DFT results

formula, symmetry, system, method, remark, highest zone-center phonon [cm⁻¹]
sodium arsenide (Na3As), Pm-3m, -, WC, without LO-TO splitting, 251
CaRhNiSi2, I-4m2, under uniaxial strain of +1.2% in the [110] direction, DFT-PBEsol, without LO-TO splitting, 391
stannite CZGSe, I-42m, -, SG4, without LO-TO splitting, 264
NbNi2Si3, P-4m2, in the VNi2Si3 lattice, DFT (r2SCAN), without LO-TO splitting, 424